Simulation summary

ZrTa7C8 (I4/mmm), -1.2% equibiaxial strain in (001) by DFT (PBEsol) -> unit-cell edge length a 4.418 Å, c lattice constant 17.92 Å, crystal density 13.80 g cm⁻³, avg. NN distance rNN 2.209 Å, shortest Ta nearest-neighbour distance 2.209 Å, distance from tantalum to the furthest atom in its first coordination sphere 2.255 Å
HfGeSi2O8 (I-4), in the unit cell of HfZrSi2O8 by DFT (PBEsol) -> avg. NN distance rNN 1.751 Å, average Ge-site bond length (8 nearest neighbors) 2.152 Å
SrNi2Ag3 (P6/mmm), -1% biaxial strain in the (0001) plane by DFT (PBEsol) -> cell volume per atom 17.7 A^3/atom
SnPbSSe, two-dimensional structure, strained +0.75% along both in-plane axes by PET-OMAD-S (machine-learned potential) -> E_strained − E_unstrained 1.154 meV/atom, average in-plane stress (tensile positive) 0.549 N/m
ZnSnN2 (R3m) by DFT (PBEsol) -> cell volume per atom 13.5 A^3/atom
ZnNi2O4 (Imma), -2.25% uniaxial strain along [100], other dimensions held by DFT (PBE) -> density of states within about 0.4 eV of the Fermi energy 0.518 states/eV per atom, spin polarization ratio near the Fermi energy 11.47 %, maximum local spin moment 1.089 μ_B, E_strained − E_unstrained 4.071 meV/atom, σ (uniaxial, tension positive) -6.067 GPa
ordered MgSnS0.5Te1.5 (Pmmm) by PET-MAD-S 1.6 (machine-learned potential) -> lowest q = 0 optical phonon frequency ν_opt (minus sign if imaginary) -158.9 cm-1
Cr2AlNbSe6 (R3), +1.5% equibiaxial strain in (0001) by DFT (PBEsol) -> density of states within about 0.2 eV of the Fermi energy 0.313 states/eV per atom, spin polarization ratio near the Fermi energy -57.08 %, maximum local spin moment 2.689 μ_B, E_strained − E_unstrained 3.428 meV/atom, average in-plane normal stress (+ tensile, − compressive) 1.889 GPa
L12 Mg3Sn by PW91 -> cell volume per atom 22.7 A^3/atom
TiCo (Pm-3m), -4.5% equibiaxial strain in (001) by DFT (PBE) (remark: doubtful) -> cell volume per atom 12.8 A^3/atom
InGaAlSb3 (Cm) by r2SCAN meta-GGA -> formation enthalpy -0.24 eV per atom
Sc6InN7 (R-3m), at 4 GPa by DFT (PBEsol) -> cell volume per atom 11.2 A^3/atom
HoCoGa (Pnma) by DFT (PBE) -> formation enthalpy -0.50 eV per atom
NbMoS4, sheet by DFT (PBEsol) -> avg. NN distance rNN 2.409 Å, vertical distance between the top and bottom atoms 3.117 Å, unit-cell edge length a 3.233 Å, length of lattice vector b 5.604 Å, average Nb-site bond length (6 nearest neighbors) 2.442 Å
BaAg4PSb (R3m) by r2SCAN meta-GGA (remark: doubtful: it includes the strain energy of another functional's geometry) -> formation enthalpy -0.33 eV per atom
rock-salt CrN by TPSS (remark: not the ground state) -> theoretical Eg 0.00 eV